Computed values

MACE-MPA-0 (machine-learned potential) run on AlScN2 (Fd-3m) finished: relative energy vs. P4/mmm ordering = -129.5 meV/atom
PBE+D3 run on ZnCdMg2O4 (Cm) (remark: doubtful: it includes the strain energy of another functional's geometry) finished: relative energy vs. P4/mmm ordering = -35.01 meV/atom
DFT-r2SCAN run on AlGaSc2N4 (P4mm) (remark: doubtful: it includes the strain energy of another functional's geometry) finished: relative energy vs. P4/mmm ordering = -73.31 meV/atom
PET-OMAD-S (machine-learned potential) run on Nb2CN (Fd-3m) finished: relative energy vs. P4/mmm ordering = -56.17 meV/atom
MACE-MPA-0 (machine-learned potential) run on Zr3NbN4 (I4/mmm) finished: relative energy vs. P4/mmm ordering = 4.275 meV/atom
WC run on TiZr3N4 (Imma) (remark: doubtful: it includes the strain energy of another functional's geometry) finished: relative energy vs. P4/mmm ordering = -0.102 meV/atom
DFT-PBEsol run on SnCsI2Br (P4/mmm), ordered variant in Pmmm finished: relative energy vs. P4/mmm ordering = -0.002 meV/atom
DFT-r2SCAN run on CdPb3Te4 (Imma) finished: relative energy vs. P4/mmm ordering = -6.064 meV/atom
LAK run on Li2BrCl (Fd-3m) (remark: doubtful: it includes the strain energy of another functional's geometry) finished: relative energy vs. P4/mmm ordering = -4.763 meV/atom
DFT-PBEsol run on PbSnS2 (R-3m) finished: relative energy vs. P4/mmm ordering = -2.776 meV/atom
DFT-PBEsol run on GaScN2 (Fd-3m) finished: relative energy vs. P4/mmm ordering = -53.16 meV/atom
DFT-r2SCAN run on Sn3GeSe4 (Imma) (remark: doubtful: the cells may differ in a second way, such as a distortion that only some of them made, so their differences needn't come from the stated change) finished: relative energy vs. P4/mmm ordering = -13.12 meV/atom
MACE-MPA-0 (machine-learned potential) run on IrNi (R-3m) finished: relative energy vs. P4/mmm ordering = -31.55 meV/atom